At the GGA-PBEsol level, MnPtPd2 (P4/mmm) shows a N(E) within ~0.4 eV of EF of 1.003 states/eV per atom, a spin polarization P close to the Fermi level of 24.56 % and a largest local spin magnetic moment μ_spin of 3.788 μ_B.

According to OFR2, Sc3Si5 (P-62m) has a N(E) within ~0.4 eV of EF of 0.360 states/eV per atom.

At the HSE level, a Bi-for-Sn substitution (site 1 of 2) in a sheet of Se4Sn3 (1 out of 12) (remark: doubtful: the cells may differ in a second way, such as a distortion that only some of them made, so their differences needn't come from the stated change) shows a N(E) within ~0.4 eV of EF of 0.348 states/eV per atom.

According to HSE, an Au-for-Ni substitution in Al3CoCuNi (P4mm, No. 99) (1 out of 4) has a N(E) within ~0.4 eV of EF of 0.228 states/eV per atom, a spin polarization P close to the Fermi level of -11.82 %, a net spin magnetisation per cell of 3.242 μ_B and a largest local spin magnetic moment μ_spin of 1.216 μ_B.

According to N12, a Cu-for-Pd substitution in Ca5GePd2 (Fmmm, No. 69) (1 out of 8) has a N(E) within ~0.4 eV of EF of 0.569 states/eV per atom.

According to r²SCAN, a W-for-Pt substitution in PtTe (R-3m, No. 166) (1 out of 14) has a N(E) within ~0.4 eV of EF of 0.432 states/eV per atom.

At the r²SCAN level, Li2N2U (P-3m1, No. 164) shows a N(E) within ~0.4 eV of EF of 0.397 states/eV per atom, a spin polarization P close to the Fermi level of 95.91 % and a largest local spin magnetic moment μ_spin of 1.595 μ_B.

According to r²SCAN, a neutral vacancy on the Ba sublattice (site 2 of 2) in Ba3Bi2O9Sc (P-3m1, No. 164) (supercell size: 30 atoms) has a N(E) within ~0.4 eV of EF of 0.132 states/eV per atom.